First-principles data

HSE06-D3(BJ)//r²SCAN+rVV10 run on crystalline MnCl₂ in R-3m, etch reaction MnCl2(s) + N2H4(g) → MnCl2(N2H4)(g) (remark: only r2SCAN+rVV10 has a lab check's verdict) finished: overall reaction energy per removed atom = 1.28 eV
rev-vdW-DF2//r²SCAN+rVV10 run on LaCl3(10-10), reaction La* + 3 Cl* + 3 NH3(g) → La vacancy + La(NH2)3(g) + 3 HCl(g) at a top La atom (originally bonded to 8 Cl), 1.96 nm² cell (remark: r2SCAN+rVV10 missed its lab check on which materials etch) finished: overall reaction energy per removed atom = 8.84 eV
HSE06-D3(BJ)//r²SCAN+rVV10 run on m-ZrO₂(1̄11) fluorinated to 18.0 F per nm², reaction Zr* + 4 F* + 3 SiCl4(g) → Zr vacancy + ZrFCl3(g) + 3 SiFCl3(g) at a top Zr atom (originally bonded to 6 F; already out on the surface, 6.4 Å from its lattice site), 1.33 nm² supercell with the surface rebuilt (remark: r2SCAN+rVV10 missed its lab check on which materials etch; the surface has many rebuilt forms, and lower ones may exist; the surface is metastable, as it has a lower form) finished: overall reaction energy per removed atom = 1.59 eV
RPBE//r²SCAN+rVV10 run on β-ZrF₄(100) + 1 ZrF₄ unit, reaction Zr* + 4 F* + 4 HBr(g) → ZrBr4(g) + 4 HF(g) at the added Zr atom (originally bonded to 6 F), surface unit cell of 1.54 nm² (remark: r2SCAN+rVV10 missed its lab check on which materials etch) finished: overall reaction energy per removed atom = 0.73 eV
HSE06-D3(BJ)//r²SCAN+rVV10 run on AlF₃ in amorphous form, reaction Al* + 3 F* + CO(g) → Al vacancy + AlF3(CO)(g) at a top Al atom (originally bonded to 5 F), surface unit cell of 1.39 nm² (remark: not checked against measurements; one site of one small amorphous model) finished: overall reaction energy per removed atom = 3.24 eV
r²SCAN+rVV10 run on crystalline FeCl₂ in C2/m, etch reaction FeCl2(s) + HI(g) → FeClI(g) + HCl(g) finished: overall reaction energy per removed atom = 2.06 eV
rev-vdW-DF2//r²SCAN+rVV10 run on crystalline SnF₄ in I4/mmm, etch reaction SnF4(s) + CH3COOH(g) → SnF3(CH3COO)(g) + HF(g) (remark: only r2SCAN+rVV10 has a lab check's verdict) finished: overall reaction energy per removed atom = 1.17 eV
RPBE//r²SCAN+rVV10 run on (111) crystal plane of beta-phase PbF₂, as a surface, reaction Pb* + 2 F* + SiI4(g) → Pb vacancy + PbFI(g) + SiFI3(g) at a top Pb atom (originally bonded to 7 F), surface unit cell of 1.35 nm² (remark: r2SCAN+rVV10 missed its lab check on which materials etch; may include a rearrangement of the surface; the vacancy's form may be peculiar to r2SCAN+rVV10) finished: overall reaction energy per removed atom = 1.84 eV
rev-vdW-DF2//r²SCAN+rVV10 run on LaF₃ (0001), reaction La* + 3 F* + 3 CF3COOH(g) → La vacancy + La(CF3COO)3(g) + 3 HF(g) at a top La atom (originally bonded to 9 F), surface unit cell of 1.33 nm² (remark: r2SCAN+rVV10 missed its lab check on which materials etch) finished: overall reaction energy per removed atom = 5.12 eV
r²SCAN+rVV10 run on α-PdCl2(110), reaction Pd* + 2 Cl* + CH3CN(g) → Pd vacancy + PdCl2(CH3CN)(g) at a top Pd atom (originally bonded to 4 Cl), 1.55 nm² cell (remark: not checked against measurements) finished: overall reaction energy per removed atom = 3.90 eV